Simulation summary

crystal; method; remark; result
orthorhombic BaTiO₃ (100) on IrP₃ (100); r²SCAN+rVV10; -; "work per unit area to separate the interface into two free surfaces 1.19 J/m^2; d_min (film–substrate) 1.59 Å; interface dipole -3.58 eV"
Mg (101̄0) on TcP₃ (100); r²SCAN+rVV10; this method failed a lab check: work of separation; work per unit area to separate the interface into two free surfaces 2.12 J/m^2
RuO₂ (101) (rutile type) with an Ir (001) overlayer; r²SCAN+rVV10; -; "reversible work per unit area to separate the interface into two free surfaces 3.15 J/m^2; adhesion energy Wad (capped at twice the metal's surface energy) 3.15 J/m^2; Young contact angle θY 97 degrees; interfacial distance 1.58 Å"
hexagonal Si₃N₄ (101̄0) on HfSe₃ (101); r²SCAN+rVV10; -; "work per unit area to separate the interface into two free surfaces 0.94 J/m^2; d_min (film–substrate) 2.29 Å; interface dipole 0.75 eV"
PbF₂ (110) (fluorite type) with a Ti (0001) overlayer; r²SCAN+rVV10; "the interface didn't stay intact; this method failed its lab check"; "reversible work per unit area to separate the interface into two free surfaces 2.94 J/m^2; adhesion energy Wad (capped at twice the metal's surface energy) 2.94 J/m^2; Young contact angle θY 77 degrees"
hexagonal MoTe₂ (0001) on SrV₂O₆ (100); r²SCAN+rVV10; -; "work per unit area to separate the interface into two free surfaces 0.19 J/m^2; d_min (film–substrate) 3.05 Å; interface dipole -1.57 eV"
Ge (100) on Pb₂ZrTiO₆ (110) [perovskite (100)]; r²SCAN+rVV10; -; "work per unit area to separate the interface into two free surfaces 0.90 J/m^2; d_min (film–substrate) 1.92 Å; interface dipole 1.70 eV"
bcc W (111) on Cr₂O₃ (0001); r²SCAN+rVV10; this method failed a lab check: work of separation; work per unit area to separate the interface into two free surfaces 2.93 J/m^2
Pd (111) on Sr₂SnS₄ (010); r²SCAN+rVV10; this method failed a lab check: work of separation; work per unit area to separate the interface into two free surfaces 1.39 J/m^2
rhombohedral LaAlO₃ (112̄0) on cubic GeTe (110); r²SCAN+rVV10; -; "work per unit area to separate the interface into two free surfaces 0.59 J/m^2; d_min (film–substrate) 1.92 Å; interface dipole -0.06 eV"
FeP₂ (010) on Ca₃SnO (110); r²SCAN+rVV10; -; "work per unit area to separate the interface into two free surfaces 1.34 J/m^2; d_min (film–substrate) 2.67 Å; interface dipole 3.16 eV"
Cu₃AsS₄ (110) on ScVO₄ (110); r²SCAN+rVV10; -; "work per unit area to separate the interface into two free surfaces 0.34 J/m^2; d_min (film–substrate) 2.07 Å; interface dipole -0.22 eV"